First-principles data

Mn3FeSi4 (space group R3), neutral Fe vacancy, 32-atom cell by DFT (LDA) => density of states within about 0.4 eV of the Fermi energy 0.956 states/eV per atom, spin polarization near EF -10.18 %, total spin magnetic moment of the cell 9.976 Bohr magnetons, maximum site-projected spin moment 0.978 Bohr magnetons
gupeiite (Fe3Si), Ni(Si), 1/8 substitution by DFT-r2SCAN => density of states within about 0.4 eV of the Fermi energy 0.775 states/eV per atom, spin polarization near EF -47.98 %, total spin magnetic moment of the cell 55.86 Bohr magnetons, maximum site-projected spin moment 2.646 Bohr magnetons
cubic Mo4GaS8, W(Mo), 6.25% W substitution by DFT-PBEsol => density of states within about 0.4 eV of the Fermi energy 0.523 states/eV per atom
Ba2In7Al (space group No. 115), neutral H(i), 40-atom supercell by DFT-PBEsol => density of states within about 0.4 eV of the Fermi energy 0.299 states/eV per atom
Ru4Ir (space group R-3m), Cu substituting for Ir, 1 in 7 by DFT-r2SCAN => density of states within about 0.4 eV of the Fermi energy 0.980 states/eV per atom
Sr3Pd2As3 (space group P21/m) by optB88-vdW => density of states within about 0.4 eV of the Fermi energy 0.373 states/eV per atom
Mg7In (space group No. 12), neutral V(Mg) (next to 2 In and 10 Mg), 32-atom supercell by HISS => density of states within about 0.4 eV of the Fermi energy 0.350 states/eV per atom
Sc4Pt2PdCu (space group No. 166) by DFT-r2SCAN => density of states within about 0.4 eV of the Fermi energy 0.599 states/eV per atom
ZnGeAs2 (space group No. 115), Ga(Ge), 1/8 substitution by DFT-r2SCAN (remark: doubtful) => density of states within about 0.4 eV of the Fermi energy 0.206 states/eV per atom
La3Ir2 (space group No. 148), Sr(La) (10-fold site), 11.1% Sr substitution by HISS+SOC => density of states within about 0.4 eV of the Fermi energy 0.518 states/eV per atom
TaNb5C3 (space group R3), Ti substituting for Ta, 1 in 4 by vdW-DF2 => density of states within about 0.4 eV of the Fermi energy 0.516 states/eV per atom
Cu3Sn2Bi (space group No. 194), In(Sn), 1/12 substitution by DFT-PBEsol => density of states within about 0.4 eV of the Fermi energy 0.381 states/eV per atom
RhPt2Cu8 (space group No. 12) by r2SCAN+SOC => density of states within about 0.4 eV of the Fermi energy 0.502 states/eV per atom
V3Mo2 (space group No. 166) by MGGAC => density of states within about 0.4 eV of the Fermi energy 0.910 states/eV per atom
Ta2WN3 (space group No. 143) by vdW-DF3-opt1 => density of states within about 0.4 eV of the Fermi energy 0.392 states/eV per atom
YAuBi2 (space group No. 123), neutral V(Au), 32-atom supercell by vdW-DF2 => density of states within about 0.4 eV of the Fermi energy 0.492 states/eV per atom
SrRu2GeAs (space group No. 107) by SG4 => density of states within about 0.4 eV of the Fermi energy 0.504 states/eV per atom
Pd6AuSn (space group No. 187) by BLYP => density of states within about 0.4 eV of the Fermi energy 0.959 states/eV per atom
Mg3Y3PtCuZn (space group No. 143), neutral Pt(Mg), 27-atom supercell by r2SCAN+SOC => density of states within about 0.4 eV of the Fermi energy 0.701 states/eV per atom
HfTa3C2As2 (space group No. 156), Pb(As) (next to 3 Hf and 3 Ta), 1/8 substitution by TM => density of states within about 0.4 eV of the Fermi energy 0.272 states/eV per atom
Ba6PtAu2Zn (space group R3) by SOGGA => density of states within about 0.4 eV of the Fermi energy 0.791 states/eV per atom
Ca2Ir3ZnGa4 (space group No. 115), Hg(Ga) (site 2 of 3), 1/16 substitution by SG4 => density of states within about 0.4 eV of the Fermi energy 0.457 states/eV per atom
Ba2Pd4AuSn3 (space group P-4m2) by DFT-HSE06 => density of states within about 0.4 eV of the Fermi energy 0.439 states/eV per atom
YNi3Si2 (space group No. 191) by rev-vdW-DF2+U+SOC => density of states within about 0.4 eV of the Fermi energy 0.663 states/eV per atom